Si2N2O in Cmc21, Ni on Si's site, charge -2, spin 1, about C1 symmetry, nucleus: Si with 1 O at 1.65 Å and 3 N at 1.65 to 1.76 Å, 2.99 Å from the atom with the most spin | PBEsol on HSE06 geometries | Voronoi spin population of the atom 0.009 electrons
HfO2 in Pca21, Ta on Hf's site next to Zr on Hf's site, charge -1, spin 1, about C1 symmetry, nucleus: Hf with 7 O at 2.05 to 2.23 Å, 3.42 Å from the atom with the most spin | HSE06 hybrid DFT (remark: the electron may be partly the host's own) | Voronoi spin population of the atom 0.011 electrons | net s-electron spin within the atom's projector augmented-wave sphere 0.001 electrons | d-projected spin magnetization within the atom's PAW sphere 0.010 electrons
4H-SiC in P6_3mc, defect pair of interstitial hydrogen and vanadium on the silicon site, 4H polytype, charge -2, spin 1, on the quasi-cubic site of Si, about Cs symmetry, nucleus: C with 3 Si at 1.82 to 1.84 Å and 1 V at 2.07 Å, 2.07 Å from the atom with the most spin | r2SCAN on HSE06 geometries | Voronoi spin population of the atom 0.000 electrons
wurtzite GaN in P6_3mc, interstitial gold (Au(i)), charge +2, spin 1/2, about Cs symmetry, nucleus: Ga with 4 N at 1.95 to 1.98 Å, 2.75 Å from the atom with the most spin | DD-PBE0 on HSE06 geometries | Voronoi spin population of the atom 0.000 electrons
hafnium zirconium oxide HfZrO4 in Pc, manganese on the hafnium site (Mn(Hf)), polar orthorhombic phase, Hf and Zr in alternate (001) planes, charge -2, spin 5/2, about C1 symmetry, nucleus: Mn with 6 O at 2.09 to 2.34 Å, part of the defect and with the most spin | r2SCAN on HSE06 geometries | Voronoi spin population of the atom 4.618 electrons
c-Si, defect pair of interstitial nickel and a substitutional indium impurity (Ni(i)–In(Si)), charge 0, spin 1/2, about Cs symmetry, nucleus: Ni with 5 Si at 2.27 to 2.37 Å and 1 In at 2.53 Å, part of the defect and with the most spin | r2SCAN on HSE06 geometries | Voronoi spin population of the atom 0.241 electrons
monoclinic ZrO2 in P21/c, C on O's site next to Ca on Zr's site, charge -1, spin 1/2, on the O site with 3 Zr at a mean 2.09 Å, about C1 symmetry, nucleus: Zr with 6 O at 2.05 to 2.31 Å and 1 C at 2.25 Å, 2.25 Å from the atom with the most spin | HSE06 hybrid DFT | Voronoi spin population of the atom 0.018 electrons | net s-electron spin within the atom's projector augmented-wave sphere -0.001 electrons | d-projected spin magnetization within the atom's PAW sphere 0.008 electrons | atomic f spin population ρf (PAW sphere) 0.001 electrons